Relaxed structures from a DFT study of ZrO2 (P21/c); baddeleyite structure, axes a < b < c, β = 99°, in shear on (011) along [100]

They can include metastable forms, forms that only their symmetry keeps from distorting, and reference structures, such as a clean host or a free molecule. Many lattices were held, and may come from another functional.

The crystal (ZrO2), relaxed in r2SCAN with its shear strain held at 1.4% and its other strains free:
{"group": "P-1", "cell": {"a": 5.141, "b": 5.234, "c": 5.317, "alpha": 89.99, "beta": 81.3, "gamma": 89.57}, "sites": [["O", "2i", 0.0712, 0.1638, 0.1579], ["O", "2i", 0.0713, 0.3364, 0.6574], ["O", "2i", 0.4486, 0.7578, 0.5217], ["O", "2i", 0.4502, 0.7422, 0.0221], ["Zr", "2i", 0.2754, 0.041, 0.7901], ["Zr", "2i", 0.2766, 0.4587, 0.2894]]}

The crystal (ZrO2), relaxed in r2SCAN with its shear strain held at 3.5% and its other strains free:
{"group": "P-1", "cell": {"a": 5.121, "b": 5.247, "c": 5.295, "alpha": 89.99, "beta": 82.38, "gamma": 88.95}, "sites": [["O", "2i", 0.0748, 0.1582, 0.1624], ["O", "2i", 0.0754, 0.3423, 0.6612], ["O", "2i", 0.4469, 0.7587, 0.5205], ["O", "2i", 0.451, 0.7413, 0.0215], ["Zr", "2i", 0.2742, 0.0395, 0.7898], ["Zr", "2i", 0.2772, 0.4596, 0.2881]]}

The crystal (ZrO2), relaxed in r2SCAN with its shear strain held at 7% and its other strains free:
{"group": "P-1", "cell": {"a": 5.09, "b": 5.263, "c": 5.266, "alpha": 90.05, "beta": 92.1, "gamma": 95.81}, "sites": [["O", "2i", 0.08, 0.8318, 0.8489], ["O", "2i", 0.0812, 0.3336, 0.6495], ["O", "2i", 0.444, 0.4808, 0.2403], ["O", "2i", 0.453, 0.979, 0.2596], ["Zr", "2i", 0.2716, 0.2112, 0.9632], ["Zr", "2i", 0.2782, 0.7145, 0.5387]]}

The crystal (ZrO2), relaxed in r2SCAN with its shear strain held at 10.5% and its other strains free:
{"group": "P-1", "cell": {"a": 5.062, "b": 5.237, "c": 5.285, "alpha": 90.22, "beta": 93.16, "gamma": 94.02}, "sites": [["O", "2i", 0.085, 0.8261, 0.8552], ["O", "2i", 0.086, 0.3275, 0.6421], ["O", "2i", 0.4407, 0.482, 0.2401], ["O", "2i", 0.4555, 0.9799, 0.2602], ["Zr", "2i", 0.2679, 0.2123, 0.9661], ["Zr", "2i", 0.2796, 0.7178, 0.5368]]}

The crystal (ZrO2), relaxed in r2SCAN with its shear strain held at 14% and its other strains free:
{"group": "P-1", "cell": {"a": 5.043, "b": 5.224, "c": 5.301, "alpha": 90.54, "beta": 94.23, "gamma": 92.23}, "sites": [["O", "2i", 0.0885, 0.3219, 0.6378], ["O", "2i", 0.0893, 0.8223, 0.8592], ["O", "2i", 0.4371, 0.482, 0.2411], ["O", "2i", 0.458, 0.9799, 0.2602], ["Zr", "2i", 0.2629, 0.2132, 0.9697], ["Zr", "2i", 0.2814, 0.7221, 0.5345]]}

The crystal (ZrO2), relaxed in r2SCAN with its shear strain held at 12.25% and its other strains free:
{"group": "P-1", "cell": {"a": 5.051, "b": 5.23, "c": 5.293, "alpha": 90.37, "beta": 93.69, "gamma": 93.12}, "sites": [["O", "2i", 0.0872, 0.8243, 0.8572], ["O", "2i", 0.0874, 0.3249, 0.6399], ["O", "2i", 0.4389, 0.482, 0.2405], ["O", "2i", 0.4567, 0.9799, 0.2603], ["Zr", "2i", 0.2655, 0.2127, 0.9679], ["Zr", "2i", 0.2805, 0.7199, 0.5356]]}

The crystal (ZrO2), relaxed in r2SCAN with its shear strain held at 14.44% and its other strains free:
{"group": "P-1", "cell": {"a": 5.043, "b": 5.229, "c": 5.301, "alpha": 90.61, "beta": 94.37, "gamma": 92.02}, "sites": [["O", "2i", 0.0882, 0.3222, 0.6385], ["O", "2i", 0.0893, 0.8229, 0.8585], ["O", "2i", 0.4365, 0.4813, 0.2415], ["O", "2i", 0.4584, 0.9793, 0.2601], ["Zr", "2i", 0.2622, 0.2131, 0.9704], ["Zr", "2i", 0.2816, 0.7227, 0.5342]]}

The crystal (ZrO2), relaxed in PBEsol with its shear strain held at 1.4% and its other strains free:
{"group": "P-1", "cell": {"a": 5.116, "b": 5.221, "c": 5.282, "alpha": 89.99, "beta": 81.11, "gamma": 89.58}, "sites": [["O", "2i", 0.0723, 0.1603, 0.161], ["O", "2i", 0.0725, 0.3399, 0.6605], ["O", "2i", 0.4478, 0.7584, 0.5199], ["O", "2i", 0.4492, 0.7417, 0.0204], ["Zr", "2i", 0.2764, 0.0423, 0.7903], ["Zr", "2i", 0.2776, 0.4574, 0.2897]]}

The crystal (ZrO2), relaxed in PBEsol with its shear strain held at 3.5% and its other strains free:
{"group": "P-1", "cell": {"a": 5.095, "b": 5.234, "c": 5.258, "alpha": 89.97, "beta": 82.21, "gamma": 88.98}, "sites": [["O", "2i", 0.0761, 0.1547, 0.1653], ["O", "2i", 0.0767, 0.346, 0.6642], ["O", "2i", 0.4463, 0.7594, 0.5186], ["O", "2i", 0.45, 0.7408, 0.0199], ["Zr", "2i", 0.2753, 0.0408, 0.7898], ["Zr", "2i", 0.2781, 0.4584, 0.2883]]}

The crystal (ZrO2), relaxed in PBEsol with its shear strain held at 7% and its other strains free:
{"group": "P-1", "cell": {"a": 5.061, "b": 5.22, "c": 5.254, "alpha": 90.0, "beta": 92.01, "gamma": 95.94}, "sites": [["O", "2i", 0.082, 0.8278, 0.8536], ["O", "2i", 0.0835, 0.3295, 0.6442], ["O", "2i", 0.4436, 0.4834, 0.2393], ["O", "2i", 0.4519, 0.9812, 0.2602], ["Zr", "2i", 0.2726, 0.2116, 0.9619], ["Zr", "2i", 0.279, 0.7144, 0.5397]]}

The crystal (ZrO2), relaxed in PBEsol with its shear strain held at 10.5% and its other strains free:
{"group": "P-1", "cell": {"a": 5.031, "b": 5.184, "c": 5.272, "alpha": 90.1, "beta": 93.02, "gamma": 94.09}, "sites": [["O", "2i", 0.0873, 0.8218, 0.8604], ["O", "2i", 0.0892, 0.323, 0.6357], ["O", "2i", 0.4411, 0.4853, 0.2388], ["O", "2i", 0.4542, 0.9823, 0.2607], ["Zr", "2i", 0.2691, 0.2135, 0.9647], ["Zr", "2i", 0.28, 0.7181, 0.5376]]}

The crystal (ZrO2), relaxed in PBEsol with its shear strain held at 14% and its other strains free:
{"group": "P-1", "cell": {"a": 5.007, "b": 5.152, "c": 5.29, "alpha": 90.29, "beta": 93.97, "gamma": 92.17}, "sites": [["O", "2i", 0.0923, 0.8156, 0.8663], ["O", "2i", 0.0934, 0.3151, 0.6283], ["O", "2i", 0.4385, 0.487, 0.2391], ["O", "2i", 0.456, 0.9836, 0.2606], ["Zr", "2i", 0.2648, 0.2162, 0.9675], ["Zr", "2i", 0.2812, 0.7228, 0.5354]]}

The crystal (ZrO2), relaxed in PBEsol with its shear strain held at 12.25% and its other strains free:
{"group": "P-1", "cell": {"a": 5.018, "b": 5.168, "c": 5.281, "alpha": 90.19, "beta": 93.48, "gamma": 93.12}, "sites": [["O", "2i", 0.09, 0.8185, 0.8636], ["O", "2i", 0.0915, 0.319, 0.6317], ["O", "2i", 0.4398, 0.4862, 0.2388], ["O", "2i", 0.4551, 0.983, 0.2608], ["Zr", "2i", 0.267, 0.2148, 0.9661], ["Zr", "2i", 0.2806, 0.7203, 0.5365]]}

The crystal (ZrO2), relaxed in PBEsol with its shear strain held at 16.19% and its other strains free:
{"group": "P-1", "cell": {"a": 4.994, "b": 5.135, "c": 5.299, "alpha": 90.5, "beta": 94.47, "gamma": 90.87}, "sites": [["O", "2i", 0.0949, 0.3081, 0.6244], ["O", "2i", 0.0955, 0.8108, 0.8697], ["O", "2i", 0.4372, 0.488, 0.24], ["O", "2i", 0.4568, 0.9845, 0.2598], ["Zr", "2i", 0.2618, 0.2187, 0.9699], ["Zr", "2i", 0.2819, 0.727, 0.5337]]}

The crystal (ZrO2), relaxed in PBEsol with its shear strain held at 15.75% and its other strains free:
{"group": "P-1", "cell": {"a": 4.993, "b": 5.121, "c": 5.298, "alpha": 90.38, "beta": 94.23, "gamma": 90.99}, "sites": [["O", "2i", 0.0956, 0.8087, 0.8711], ["O", "2i", 0.0957, 0.3063, 0.6228], ["O", "2i", 0.4386, 0.4891, 0.2397], ["O", "2i", 0.456, 0.9854, 0.2597], ["Zr", "2i", 0.2628, 0.2199, 0.9692], ["Zr", "2i", 0.2813, 0.7272, 0.5339]]}

The crystal (ZrO2), relaxed in RPBE with the lattice free:
{"group": "P2_1/c", "cell": {"a": 5.229, "b": 5.27, "c": 5.431, "beta": 99.72}, "sites": [["O", "4e", 0.0471, 0.2435, 0.5284], ["O", "4e", 0.4373, 0.678, 0.6459], ["Zr", "4e", 0.2252, 0.5451, 0.2891]]}

The crystal (ZrO2), relaxed in RPBE with its shear strain held at 1.4% and its other strains free:
{"group": "P-1", "cell": {"a": 5.219, "b": 5.272, "c": 5.425, "alpha": 89.97, "beta": 80.96, "gamma": 89.54}, "sites": [["O", "2i", 0.0634, 0.1777, 0.1459], ["O", "2i", 0.0634, 0.3221, 0.6451], ["O", "2i", 0.4522, 0.7568, 0.5285], ["O", "2i", 0.4536, 0.7433, 0.0288], ["Zr", "2i", 0.2742, 0.044, 0.7893], ["Zr", "2i", 0.275, 0.4554, 0.2885]]}

The crystal (ZrO2), relaxed in RPBE with its shear strain held at 3.5% and its other strains free:
{"group": "P-1", "cell": {"a": 5.205, "b": 5.275, "c": 5.422, "alpha": 90.0, "beta": 98.01, "gamma": 91.15}, "sites": [["O", "2i", 0.0645, 0.8227, 0.8541], ["O", "2i", 0.0647, 0.6776, 0.3559], ["O", "2i", 0.4505, 0.2432, 0.4709], ["O", "2i", 0.4547, 0.257, 0.9703], ["Zr", "2i", 0.2727, 0.9579, 0.2103], ["Zr", "2i", 0.2756, 0.5434, 0.7126]]}

The crystal (ZrO2), relaxed in RPBE with its shear strain held at 7% and its other strains free:
{"group": "P-1", "cell": {"a": 5.19, "b": 5.271, "c": 5.435, "alpha": 90.22, "beta": 96.29, "gamma": 92.31}, "sites": [["O", "2i", 0.0636, 0.818, 0.8587], ["O", "2i", 0.0643, 0.6824, 0.3623], ["O", "2i", 0.4475, 0.2445, 0.4669], ["O", "2i", 0.4581, 0.2568, 0.9665], ["Zr", "2i", 0.2689, 0.9619, 0.2093], ["Zr", "2i", 0.2762, 0.5406, 0.7148]]}

The crystal (ZrO2), relaxed in RPBE with its shear strain held at 10.5% and its other strains free:
{"group": "P-1", "cell": {"a": 5.191, "b": 5.232, "c": 5.5, "alpha": 90.66, "beta": 94.27, "gamma": 93.19}, "sites": [["O", "2i", 0.0577, 0.8019, 0.8729], ["O", "2i", 0.0603, 0.698, 0.3776], ["O", "2i", 0.444, 0.2502, 0.4525], ["O", "2i", 0.4618, 0.2541, 0.954], ["Zr", "2i", 0.261, 0.9702, 0.207], ["Zr", "2i", 0.274, 0.5317, 0.7176]]}

The crystal (ZrO2), relaxed in RPBE with its shear strain held at 8.75% and its other strains free:
{"group": "P-1", "cell": {"a": 5.188, "b": 5.259, "c": 5.457, "alpha": 90.39, "beta": 95.36, "gamma": 92.83}, "sites": [["O", "2i", 0.0614, 0.812, 0.8642], ["O", "2i", 0.0627, 0.6885, 0.3685], ["O", "2i", 0.446, 0.2465, 0.4619], ["O", "2i", 0.4602, 0.2561, 0.9621], ["Zr", "2i", 0.2659, 0.9651, 0.2085], ["Zr", "2i", 0.2757, 0.5376, 0.7163]]}

The crystal (ZrO2), relaxed in RPBE with its shear strain held at 9.27% and its other strains free:
{"group": "P-1", "cell": {"a": 5.188, "b": 5.253, "c": 5.467, "alpha": 90.48, "beta": 95.07, "gamma": 92.97}, "sites": [["O", "2i", 0.0606, 0.8096, 0.8663], ["O", "2i", 0.0622, 0.6908, 0.3709], ["O", "2i", 0.4453, 0.2474, 0.4595], ["O", "2i", 0.4608, 0.2557, 0.9601], ["Zr", "2i", 0.2647, 0.9662, 0.2081], ["Zr", "2i", 0.2754, 0.5363, 0.7167]]}
